Computed values

crystal; symmetry; system; theory; γ_surf [J/m^2]
magnesium cadmium sulfide MgCd2S3; Cmc2_1; (100) face, film 12.2 angstroms in thickness; r2SCAN; 0.45
MgSc2Ir; P4/mmm; (110) surface, 4.4 Å film; r2SCAN; 1.17